Simulation summary

1. SiO2 on (001) silicon (model 2), Si dangling bond (backed by three Si, a model of the Pb1 centre) near the interface, 1.1 Å into the Si from interface 2, total charge -1, reaction: Si-H + H in a bond of the channel → bare Si + H2: r2SCAN meta-GGA (remark: one path at one site in one model; the bonds that change differ from those named; only H's modes are counted; the same calculation in HSE06 missed its lab check) zero-point correction to the forward barrier (with hydrogen) -0.116 eV, zero-point correction to the forward barrier (with deuterium) -0.082 eV, zero-point correction to the reverse barrier (with hydrogen) -0.097 eV, zero-point correction to the reverse barrier (with deuterium) -0.069 eV, zero-point correction to the reaction energy (with hydrogen) -0.019 eV, zero-point correction to the reaction energy (with deuterium) -0.013 eV
2. Ge dangling bond back-bonded to three O atoms near the GeO2/Ge(001) interface, 3.7 Å into the amorphous GeO2 from interface 2, total charge 0, reaction: Ge-H + H′2 → Ge-H′ + HH′: r2SCAN meta-GGA (remark: one path at one site in one model; the products have a lower arrangement; only H's modes are counted; not checked against measurements) zero-point correction to the forward barrier (with hydrogen) 0.027 eV, zero-point correction to the forward barrier (with deuterium) 0.019 eV, zero-point correction to the reverse barrier (with hydrogen) -0.034 eV, zero-point correction to the reverse barrier (with deuterium) -0.024 eV, zero-point correction to the reaction energy (with hydrogen) 0.061 eV, zero-point correction to the reaction energy (with deuterium) 0.043 eV
3. a regular Si-O bond near the interface of SiO2 on Si0.75Ge0.25(001) strained to Si, 0.6 Å into the Si0.75Ge0.25 from interface 1, total charge 0, reaction: Si-O + H2 → Si-H + H-O: r2SCAN meta-GGA (remark: one path at one site in one model; the reactants have a lower arrangement; only H's modes are counted; not checked against measurements) zero-point correction to the forward barrier (with hydrogen) -0.009 eV, zero-point correction to the forward barrier (with deuterium) -0.006 eV, zero-point correction to the reverse barrier (with hydrogen) -0.144 eV, zero-point correction to the reverse barrier (with deuterium) -0.102 eV, zero-point correction to the reaction energy (with hydrogen) 0.135 eV, zero-point correction to the reaction energy (with deuterium) 0.096 eV
4. oxygen atom at a regular site near the amorphous SiO2/amorphous InGaZnO4 interface, structural model 2, 1.7 Å into the amorphous SiO2 from interface 1, total charge +1, reaction: O-H → H on another O, sought towards the channel's middle: r2SCAN meta-GGA (remark: one path at one site in one model; the start is hardly a minimum; only H's modes are counted, with one too many at the saddle; not checked against measurements) zero-point correction to the forward barrier (with hydrogen) -0.031 eV, zero-point correction to the forward barrier (with deuterium) -0.022 eV, zero-point correction to the reverse barrier (with hydrogen) -0.062 eV, zero-point correction to the reverse barrier (with deuterium) -0.044 eV, zero-point correction to the reaction energy (with hydrogen) 0.030 eV, zero-point correction to the reaction energy (with deuterium) 0.021 eV
5. undercoordinated Si atom with three Si neighbours near the interface of a HfO2/SiO2 stack on Si(001), 0.6 Å into the Si from interface 4, the lower (001) face of Si against SiO2, total charge 0, reaction: Si• + NH3 → Si-NH2 + H: r2SCAN meta-GGA (remark: one path at one site in one model; the released atom ends up bonded, not free; the bonds that change differ from those named; the products have a lower arrangement; only H's modes are counted; not checked against measurements) zero-point correction to the forward barrier (with hydrogen) -0.240 eV, zero-point correction to the forward barrier (with deuterium) -0.170 eV, zero-point correction to the reverse barrier (with hydrogen) -0.064 eV, zero-point correction to the reverse barrier (with deuterium) -0.046 eV, zero-point correction to the reaction energy (with hydrogen) -0.175 eV, zero-point correction to the reaction energy (with deuterium) -0.124 eV
6. a Si dangling bond (backed by three O) near the interface of SiO2 on the polar faces of 4H-SiC, 4.6 Å into the amorphous SiO2 from interface 1, the Si face, (0001), of 4H-SiC against SiO2, total charge 0, reaction: Si-H + HCl → Si-Cl + H2: r2SCAN meta-GGA (remark: one path at one site in one model; the products have a lower arrangement; only H's modes are counted; not checked against measurements) zero-point correction to the forward barrier (with hydrogen) -0.075 eV, zero-point correction to the forward barrier (with deuterium) -0.053 eV, zero-point correction to the reverse barrier (with hydrogen) 0.030 eV, zero-point correction to the reverse barrier (with deuterium) 0.021 eV, zero-point correction to the reaction energy (with hydrogen) -0.105 eV, zero-point correction to the reaction energy (with deuterium) -0.074 eV